Simulation summary

According to PET-MAD-S 1.6 (machine-learned potential), Zn5MgS4Te2 [Cm, no. 8] has a Voigt–Reuss–Hill shear modulus of 27.59 GPa, an E_Hill of 71.91 GPa, a Poisson's ratio (Hill) of 0.303, a longitudinal sound velocity vl (polycrystalline) of 4.696 km s⁻¹, a shear sound speed (polycrystalline) of 2.496 km s⁻¹ and a ΘD (elastic) of 292.2 K.

At the SevenNet-l3i5 (machine-learned potential) level, ZnNiSc2 [Amm2, no. 38] shows a Voigt–Reuss–Hill shear modulus of 15.84 GPa, an E_Hill of 43.95 GPa, a Poisson's ratio (Hill) of 0.387, a longitudinal sound velocity vl (polycrystalline) of 4.237 km s⁻¹, a shear sound speed (polycrystalline) of 1.817 km s⁻¹ and a ΘD (elastic) of 231.1 K.

According to r2SCAN meta-GGA, VYO4 [P4/nbm, no. 125] has a Voigt–Reuss–Hill shear modulus of 63.70 GPa, an E_Hill of 167.8 GPa, an E − E(I41/amd) of 74.90 meV/atom, a Poisson's ratio (Hill) of 0.317 and a longitudinal sound velocity vl (polycrystalline) of 7.021 km s⁻¹. Experimentally, VYO4 (I41/amd) has a Young's modulus of 133 GPa and a Poisson's ratio of 0.33 (single crystal, Nd-doped).

At the PET-OMat-S (machine-learned potential) level, GaHg2CuTeS3 [P1, no. 1] shows a Voigt–Reuss–Hill shear modulus of 21.25 GPa, an E_Hill of 56.08 GPa, a highest Gamma-point phonon wavenumber of the calculated cell of 301.3 cm⁻¹, an alloy formation enthalpy from the I-4 parent compounds CuHg2GaTe4 and CuHg2GaS4 of 19.84 meV/atom, a Poisson's ratio (Hill) of 0.320 and a longitudinal sound velocity vl (polycrystalline) of 3.559 km s⁻¹.

According to Stillinger-Weber (force field), Cd3Zn3S5Se [P3m1] has a Voigt–Reuss–Hill shear modulus of 38.10 GPa, an E_Hill of 97.80 GPa, an elastic stiffness coefficient c11 of 130.0 GPa, an elastic stiffness coefficient c12 of 48.45 GPa, an elastic stiffness coefficient c13 of 46.38 GPa and an elastic stiffness coefficient c33 of 135.0 GPa.

At the GGA-PBEsol level, Zr4As3PTe2Se2 [P1, no. 1] shows a Voigt–Reuss–Hill shear modulus of 68.95 GPa, an E_Hill of 168.6 GPa, a highest Gamma-point phonon wavenumber of the calculated cell of 298.8 cm⁻¹, an alloy formation enthalpy from the Imm2 parent compounds Zr2As2TeSe and Zr2P2TeSe of 1.903 meV/atom, a Poisson's ratio (Hill) of 0.223 and a longitudinal sound velocity vl (polycrystalline) of 5.293 km s⁻¹.

According to MACE-MPA-0 (machine-learned potential), MoTiW2Si4 [Pm, no. 6] has a Voigt–Reuss–Hill shear modulus of 76.85 GPa, an E_Hill of 204.2 GPa, a Poisson's ratio (Hill) of 0.329, a longitudinal sound velocity vl (polycrystalline) of 5.773 km s⁻¹, a shear sound speed (polycrystalline) of 2.916 km s⁻¹ and a ΘD (elastic) of 400.8 K.

At the PET-OMAD-S (machine-learned potential) level, KNa2PO4 [I-42m] shows a Voigt–Reuss–Hill shear modulus of 21.56 GPa, an E_Hill of 56.14 GPa, an elastic stiffness coefficient c11 of 108.2 GPa, an elastic stiffness coefficient c12 of 19.65 GPa, an elastic stiffness coefficient c13 of 36.84 GPa and an elastic stiffness coefficient c33 of 47.29 GPa.